Computed values

Within DFT (LDA), tetragonal Ba2MnO2Cl2 (I4/mmm) (remark: not the ground state) is found to have a DOS within ~0.2 eV of E_F of 0.302 states/eV per atom, a degree of spin polarisation around E_F of -76.25 % and a largest on-site spin moment of 4.228 Bohr magnetons.
Within r2SCAN+D3(BJ), hexagonal AlTe (P6_3/mmc) is found to have a DOS within ~0.2 eV of E_F of 0.223 states/eV per atom, an average band velocity magnitude at E_F of 6.014 10⁵ m/s and a structural energy difference relative to the R3m form of 324.2 meV per atom.